BEEF-vdW on rescaled rev-vdW-DF2 geometries run on substitutional W on the Si site 0.6 Å below the Ni-terminated δ-Ni₂Si(100) surface, axes chosen so that b < a < c (remark: the same calculation in rev-vdW-DF2 missed its lab check on pure metals; reference state: metastable, as a structure with a displaced host atom lies lower) finished: E_seg (vs. equivalent site 3.5 Å deep, negative when this site is preferred) = -0.14 eV
r2SCAN-D4//ωB97X-D3(BJ) run on gas-phase dissociative ionization e⁻ + Sb(SiMe3)3 → Sb(SiMe3)2 + SiMe3⁺ + 2 e⁻ (remark: not checked against measurements) finished: reaction threshold energy from thermochemistry at 0 K = 8.85 eV
HSE run on Pt₂In₃ (P-3m1), r2SCAN-optimized geometry finished: (ρ₀λ)_a, constant mean free path = 15.5 ×10⁻¹⁶ Ω m², ρ₀λ product along c (constant mean free path approximation) = 28.2 ×10⁻¹⁶ Ω m², ρ×λ figure of merit (constant mean free path, from the isotropic average of the conductivity tensor) = 18.2 ×10⁻¹⁶ Ω m²
r²SCAN run on Ta (Im-3m), unsupported (111) film with a thickness of 0.48 nm, made, 5-layer slab (remark: magnetic here, unlike the bulk, perhaps spuriously) finished: geometry-optimised interlayer separation (layers 1 and 2 from the top) = 0.789 angstrom, geometry-optimised interlayer separation (layers 2 and 3 from the top) = 0.881 angstrom, geometry-optimised interlayer separation (layers 3 and 4 from the top) = 0.881 angstrom